Simulation summary

Crystal, Space group, Case, Functional, Remark, Result
amorphous In-Ga-Zn-O (In:Ga:Zn = 1:3:2), -, "In atom (bonded to 6 O; 3.35 Å from the defect) at interstitial H (charge -1; as a hydroxyl; nearest metals Zn at 2.6 Å, Ga at 2.6 Å, Ga at 2.7 Å, In at 3.3 Å and In at 3.3 Å)", r2SCAN, "such values missed their lab check, which had only other elements; a learned potential made the glass; metals trap two of the electrons, and in HSE06 such forms are almost never as stable as charge +1", quadrupole coupling constant C_Q of ¹¹⁵In 305 MHz; quadrupolar asymmetry parameter ηQ 0.43
bare Si(100) in the p(2×2) buckled-dimer reconstruction, -, "C atom (in C2H5; bonded to 3 H and C) of reacted AlEt3 (split into C4H10Al (on Si) and C2H5 (on Si)), at a coverage of 0.85/nm²", PBEsol ΔSCF on r2SCAN+rVV10 geometries, not checked against measurements; other products may be lower, C 1s binding energy shift relative to C bonded to 3 H and C in gas-phase AlEt3 -0.86 eV
ferroelectric orthorhombic (Pca2_1) Hf0.5Zr0.5O2 with 4.69% uncompensated oxygen vacancies (per O site), -, "fully relaxed, single Hf16Zr16O61 SQS", HSE06, not checked against measurements, arithmetic mean of the Voigt and Reuss bulk moduli 205 GPa; G_VRH 110 GPa
Co (cobalt metal), P63/mmc, "cleavage fracture on a (0001) plane decorated with Zn_Co substitutional defects, Zn coverage 4.78 atoms nm⁻² or 1 per 4 primitive 1×1 cells, no net cell charge, cleavage through a 1.98 Å interlayer gap", PBEsol, -, largest magnetic moment on any atom after rigid separation by 0.25 Å 1.67 μ_B; largest magnetic moment on any atom after rigid separation by 0.45 Å 1.71 μ_B; largest magnetic moment on any atom after rigid separation by 0.53 Å 1.72 μ_B; largest magnetic moment on any atom after rigid separation by 0.65 Å 1.73 μ_B; largest magnetic moment on any atom after rigid separation by 0.9 Å 1.74 μ_B; largest magnetic moment on any atom after rigid separation by 1.4 Å 1.76 μ_B
gaseous H2, -, name: hydrogen, binary-encounter-Bethe (BEB) theory on Hartree-Fock orbitals with an ωB97M-V threshold, -, maximum total EI cross section 0.908 Å²
amorphous InGaZnO4 (a-InGaZnO4), -, "Ga atom (neighbours O at 1.82, 1.85, 1.86 and 1.88 Å; nearest metal Ga at 2.85 Å; 4.36 Å from the defect) at an O vacancy (charge +1; the missing O was bonded to 1 In, 1 Ga and 1 Zn; nearest metals Ga at 1.8 Å, In at 2.1 Å, Zn at 2.7 Å, Zn at 3.0 Å and Ga at 3.4 Å)", r2SCAN, a learned potential made the glass; this form is never the stable one in HSE06, s-projected atomic spin population (PAW sphere) 0.004 electrons; p-projected spin density integrated over the atomic PAW sphere 0.004 electrons; nd↑ − nd↓ in the atom's PAW sphere 0.002 electrons
one Ag atom on free-standing pristine monolayer 1T-SnS2, -, "where it lands, in a periodic sheet of 48 atoms", r2SCAN+rVV10, the spin state depends on the k-mesh, "highest occupied molecular orbital (HOMO) energy with respect to the vacuum on the atom's side of the sheet -5.04 eV; LUMO level, with the atom-side vacuum level as zero -4.92 eV"
gaseous borazine, -, "B atom (bonded to H and 2 N; one of 3 alike), isolated molecule", r2SCAN on r2SCAN+rVV10 geometries, -, "initial-state Bader charge of B (no core hole) 2.09 e; QTAIM charge of B in the presence of the core hole, including the hole's charge 1.02 e"
"*Ni(PF3) → *Ni + *PF3 on NiSi(111), Ni/Si-terminated", -, -, RPBE//rev-vdW-DF2, this method puts whole depositions too far uphill, "reaction energy relative to isolated adsorbed species, without coadsorbate interactions 0.87 eV"
OH-terminated amorphous HfO2 (6.7 OH nm⁻²), -, "reaction Hf(NEtMe)4 → HfC12H32N4(H)* (in which the surface's O-H bond parts, with what it took from the surface in brackets; Hf(NEtMe)4 = tetrakis(ethylmethylamido)hafnium) at a full inhibitor layer of bis(dimethylamino)dimethylsilane (bound by SiMe2(NMe2)2 + H* → SiC4H12N* + C2H7N; 1.7 per nm²), A = 1.19 nm², P = 10 Pa", transition-state theory on ωB97M-V//r2SCAN+rVV10, not checked against measurements; one patch of a glass that a learned potential made; with estimated vibrations, "Arrhenius activation energy of the reaction from the adsorbed state at 250 °C 0.48 eV; decadic logarithm of the rate coefficient in s⁻¹ for reaction out of the adsorbed state at 250 °C 6.8; lg(rf / s⁻¹) per site, reverse reaction excluded, T = 250 °C 0.6"
Ge (germanium), -, interstitial W atom (W_i), DD-RSH-CAM, "an unsure finite-size correction; a lower state may be missing; spin-orbit coupling matters here, and is left out; less sure for a partly filled d or f shell; this method missed its lab check", E(1+/0) - E_VBM 0.42 eV; donor ionization energy (1+/0) 0.29 eV
amorphous Ga-Zn-O with Ga:Zn = 5:1, -, "O atom (neighbours Ga at 1.86 Å (which has 4 O), Ga at 1.89 Å (3 O), Ga at 1.90 Å (4 O); 2.96 Å from the defect) at an O vacancy (charge +1; the missing O was bonded to 2 Ga and 2 Zn; nearest metals Ga at 1.8 Å, Zn at 2.0 Å, Zn at 2.2 Å, Ga at 2.3 Å and Ga at 3.2 Å)", r2SCAN, not checked against measurements; a learned potential made the glass; this form is never the stable one in HSE06, ¹⁷O isotropic hfcc -69.1 MHz; smallest-magnitude principal value of the ¹⁷O hyperfine tensor -59.9 MHz; principal value of A(¹⁷O) with the second-largest magnitude -60.4 MHz; ¹⁷O hyperfine principal value (largest in magnitude) -86.9 MHz
gas-phase ion-pair formation e⁻ + Ni(vtms)(CO)2 → Ni(vtms)(CO)⁻ + CO⁺ + e⁻, -, vtms: vinyltrimethylsilane, B2GP-PLYP-D3(BJ)//ωB97X-D3(BJ), not checked against measurements; the double hybrid and the other functionals disagree; spin-contaminated, thermochemical threshold Eth(0 K) 16.90 eV
"Sr-doped layered hexagonal ZnO (25% of cation sites, layers held flat)", -, "fully relaxed, single Zn36Sr12O48 SQS", HSE06 on r2SCAN+rVV10 geometries, not checked against measurements, energy relative to the wurtzite-type (B4) structure 150.1 meV per formula unit
monoclinic (P21/c) ZrO2 with Ge on 3.12% of the cation sites, -, "stress-free, one quasi-random Zr31GeO64 cell", HSE06 on r2SCAN+rVV10 geometries, not checked against measurements, calculated electronic band gap (counting any defect levels) 5.1 eV
wurtzite ZnO with Mg on 50% of the cation sites, -, "(0001) film at -1% biaxial strain, one quasi-random Zn24Mg24O48 cell, lowest unconstrained path found for polarization reversal in 48 formula units", r2SCAN+rVV10, not checked against measurements, ΔEsw (switching barrier) 62.0 meV per formula unit